Q: What does r²SCAN on HSE06 geometries give for the N_O–Li_Mg center in magnesia (charge 0, spin 1, about C2v symmetry, nucleus: O with 5 Mg at 2.06 to 2.09 Å and 1 Li at 2.16 Å, 2.98 Å from the atom with the most spin, mean of 4 alike) (remark: in a test radical the isotropic part was over 25% off the all-electron value)?
A: The isotropic ¹⁷O hyperfine coupling a is -3.63 MHz and the axial ¹⁷O hyperfine coupling b (A∥ = a + 2b) is -3.57 MHz.

Q: What does HSE give for Cd_Al in sapphire (aluminum oxide) (charge +1, spin 1, about C3 symmetry, nucleus: O with 3 Al at 1.88 to 2.01 Å and 1 Cd at 2.15 Å, with the most spin, mean of 3 alike)?
A: The isotropic ¹⁷O hyperfine coupling a is -16.1 MHz, the axial ¹⁷O hyperfine coupling b (A∥ = a + 2b) is -23.8 MHz, the quadrupole coupling eQVzz/h of ¹⁷O is -4.64 MHz, the field-gradient asymmetry η is 0.63, the net spin on the atom (in its Voronoi cell) is 0.278 electrons and the net s spin on the atom (in its PAW sphere) is 0.006 electrons.

Q: What does HSE give for the Zr_Hf–Ti_Hf center in monoclinic hafnia (charge -1, spin 1/2, about C1 symmetry, nucleus: O with 1 Ti at 2.03 Å, 1 Zr at 2.03 Å and 1 Hf at 2.09 Å, 2.03 Å from the atom with the most spin)?
A: The isotropic ¹⁷O hyperfine coupling a is 4.49 MHz, the axial ¹⁷O hyperfine coupling b (A∥ = a + 2b) is -1.76 MHz, the quadrupole coupling eQVzz/h of ¹⁷O is -1.11 MHz, the field-gradient asymmetry η is 0.66, the net spin on the atom (in its Voronoi cell) is 0.013 electrons and the net s spin on the atom (in its PAW sphere) is -0.001 electrons.

Task: estimate the DD-PBE0 on HSE06 geometries result for the Ta_Hf–Al_Zr center in HZO in Pc, monoclinic (polar orthorhombic phase, Hf and Zr in alternate (001) planes, charge -1, spin 1/2, about C1 symmetry, nucleus: O with 1 Ta at 2.01 Å, 1 Zr at 2.14 Å and 1 Hf at 2.16 Å, 2.01 Å from the atom with the most spin).
Answer: isotropic ¹⁷O hyperfine coupling a 3.44 MHz, axial ¹⁷O hyperfine coupling b (A∥ = a + 2b) -2.71 MHz, quadrupole coupling eQVzz/h of ¹⁷O 1.86 MHz and net spin on the atom (in its Voronoi cell) 0.028 electrons

Q: What does PBEsol on HSE06 geometries give for Sn on Si's site next to interstitial Cu in alpha-quartz SiO2 in P3221 (charge +2, spin 1/2, about C1 symmetry, nucleus: O with 1 Si at 1.67 Å, 1 Sn at 1.97 Å and 1 Cu at 2.09 Å, 2.09 Å from the atom with the most spin)?
A: The isotropic ¹⁷O hyperfine coupling a is -35.2 MHz, the axial ¹⁷O hyperfine coupling b (A∥ = a + 2b) is -11.6 MHz, the quadrupole coupling eQVzz/h of ¹⁷O is 5.60 MHz and the net spin on the atom (in its Voronoi cell) is 0.068 electrons.

Task: estimate the PBEsol on HSE06 geometries result for interstitial H in ZrSiO4 in I41/amd (charge 0, spin 1/2, about C1 symmetry, nucleus: O with 1 Si at 1.64 Å and 2 Zr at 2.19 to 2.31 Å, 4.02 Å from the atom with the most spin) (remark: this charge is never the stable one).
Answer: isotropic ¹⁷O hyperfine coupling a -5.98 MHz, axial ¹⁷O hyperfine coupling b (A∥ = a + 2b) -0.17 MHz, quadrupole coupling eQVzz/h of ¹⁷O -2.23 MHz and net spin on the atom (in its Voronoi cell) 0.003 electrons

Q: What does PBEsol on HSE06 geometries give for Mg on In's site next to Mg on In's site in bixbyite In2O3 in Ia-3 (charge -1, spin 1/2, on the In site with 6 O at a mean 2.18 Å and the In site with 6 O at a mean 2.19 Å, about C1 symmetry, nucleus: O with 3 In at 2.14 to 2.20 Å and 1 Mg at 2.18 Å, 2.8 Å from the atom with the most spin) (remark: this charge is never the stable one)?
A: The isotropic ¹⁷O hyperfine coupling a is -1.50 MHz, the axial ¹⁷O hyperfine coupling b (A∥ = a + 2b) is -8.34 MHz, the quadrupole coupling eQVzz/h of ¹⁷O is 3.63 MHz and the net spin on the atom (in its Voronoi cell) is 0.051 electrons.

Q: What does HSE give for the Nb_Zr–Ga_Zr center in monoclinic zirconium dioxide in P2_1/c, monoclinic (charge +1, spin 1/2, about C1 symmetry, nucleus: O with 3 Zr at 2.04 to 2.18 Å, 2.94 Å from the atom with the most spin) (remark: a lower, rearranged state exists)?
A: The isotropic ¹⁷O hyperfine coupling a is -3.71 MHz, the axial ¹⁷O hyperfine coupling b (A∥ = a + 2b) is -4.15 MHz, the quadrupole coupling eQVzz/h of ¹⁷O is -0.94 MHz, the field-gradient asymmetry η is 0.49, the net spin on the atom (in its Voronoi cell) is 0.022 electrons and the net s spin on the atom (in its PAW sphere) is 0.001 electrons.

Task: estimate the PBEsol on HSE06 geometries result for the V_Ga–Hf_Ga center in beta-gallium(III) oxide (charge -1, spin 1/2, on the Ga site with 4 O at a mean 1.84 Å and the Ga site with 4 O at a mean 1.84 Å, about Cs symmetry, nucleus: O with 2 Ga at 1.98 to 1.99 Å, with the most spin) (remark: this charge is never the stable one).
Answer: isotropic ¹⁷O hyperfine coupling a -23.8 MHz, axial ¹⁷O hyperfine coupling b (A∥ = a + 2b) -106 MHz, quadrupole coupling eQVzz/h of ¹⁷O -10.3 MHz and net spin on the atom (in its Voronoi cell) 0.740 electrons

Task: estimate the PBEsol on HSE06 geometries result for the N_O–Hf_Y center in cubic yttria in Ia-3, cubic (charge +1, spin 1/2, on the Y site with 6 O at a mean 2.28 Å, about C1 symmetry, nucleus: O with 1 Hf at 2.17 Å and 3 Y at 2.30 to 2.33 Å, 2.77 Å from the atom with the most spin).
Answer: isotropic ¹⁷O hyperfine coupling a -7.45 MHz, axial ¹⁷O hyperfine coupling b (A∥ = a + 2b) -8.32 MHz, quadrupole coupling eQVzz/h of ¹⁷O 1.32 MHz and net spin on the atom (in its Voronoi cell) 0.053 electrons

Task: estimate the r²SCAN on HSE06 geometries result for the V_O–Mg_Ti center in antiferrodistortive STO (charge +1, spin 1/2, on the O site with 4 Sr and 2 Ti at a mean 2.49 Å, about C1 symmetry, nucleus: O with 2 Ti at 1.90 to 2.05 Å and 2 Sr at 2.62 to 2.68 Å, 2.85 Å from the atom with the most spin) (remark: this charge is never the stable one; some of the distortion may be the host's own; in a test radical the isotropic part was over 25% off the all-electron value).
Answer: isotropic ¹⁷O hyperfine coupling a -7.18 MHz and axial ¹⁷O hyperfine coupling b (A∥ = a + 2b) -6.99 MHz

Task: estimate the HSE result for the Y_Hf–B_Si center in tetragonal hafnium orthosilicate in I4_1/amd, tetragonal (charge -1, spin 1/2, about Cs symmetry, nucleus: O with 1 Si at 1.63 Å and 2 Hf at 2.12 to 2.24 Å, 4.56 Å from the atom with the most spin, mean of 2 alike).
Answer: isotropic ¹⁷O hyperfine coupling a -2.42 MHz, axial ¹⁷O hyperfine coupling b (A∥ = a + 2b) -2.47 MHz, net spin on the atom (in its Voronoi cell) 0.013 electrons and net p spin on the atom (in its PAW sphere) 0.011 electrons

Q: What does PBEsol on HSE06 geometries give for Ir on Ti's site in rutile TiO2 in P42/mnm (charge +1, spin 1, about D2h symmetry, nucleus: O with 3 Ti at 1.94 to 1.97 Å, 4.08 Å from the atom with the most spin, mean of 8 alike)?
A: The isotropic ¹⁷O hyperfine coupling a is -0.33 MHz, the axial ¹⁷O hyperfine coupling b (A∥ = a + 2b) is -0.53 MHz, the quadrupole coupling eQVzz/h of ¹⁷O is 1.00 MHz and the net spin on the atom (in its Voronoi cell) is 0.006 electrons.

Q: What does r²SCAN on HSE06 geometries give for the Si_Zn–Ag_Zn center in zinc(II) oxide (charge +2, spin 1/2, about C1 symmetry, nucleus: O with 3 Zn at 1.95 to 1.98 Å and 1 Ag at 2.06 Å, 2.06 Å from the atom with the most spin) (remark: in a test radical the isotropic part was over 25% off the all-electron value)?
A: The isotropic ¹⁷O hyperfine coupling a is -25.5 MHz and the axial ¹⁷O hyperfine coupling b (A∥ = a + 2b) is -24.2 MHz.

Task: estimate the PBEsol on HSE06 geometries result for Fe on Ga's site next to O on N's site in wurtzite GaN in P63mc (charge 0, spin 2, about Cs symmetry, nucleus: O with 3 Ga at 1.96 to 1.98 Å and 1 Fe at 2.20 Å, part of the defect, 2.2 Å from the atom with the most spin).
Answer: isotropic ¹⁷O hyperfine coupling a -8.75 MHz, axial ¹⁷O hyperfine coupling b (A∥ = a + 2b) -1.74 MHz, quadrupole coupling eQVzz/h of ¹⁷O 2.52 MHz and net spin on the atom (in its Voronoi cell) 0.059 electrons